First-principles data

Crystal & Symmetry & System & Method & net magnetic moment μ [μ_B/atom] \\
\hline
Co2Au3In2Bi & Pmm2 & at 8 GPa & r²SCAN & 0.37 \\